First-principles data

With r2SCAN meta-GGA, we obtain for tetragonal Fe5SiB2 in I4/mcm, no. 140 a bulk modulus of 204 GPa.
With r2SCAN meta-GGA, we obtain for Ba2NiSbO6 in R-3m a volume of 14 Å³ per atom.